diamond cubic elemental silicon, pair made of Au at a substitutional site and Ge at a substitutional site, charge +1, spin 1, about Cs symmetry, nucleus: Au with 3 Si at 2.43 Å and 1 Ge at 2.57 Å, part of the defect and with the most spin
functional: HSE06
remark: transition-metal guests' couplings missed their lab check; the ground state is unsure; the orbital term is left out, and may be large
principal ¹⁹⁷Au hyperfine value (smallest in size): -30.3 MHz
principal ¹⁹⁷Au hyperfine value (middle in size): -31.4 MHz
principal ¹⁹⁷Au hyperfine value (largest in size): -61.3 MHz
core-polarization part of the isotropic ¹⁹⁷Au hyperfine coupling: -2.99 MHz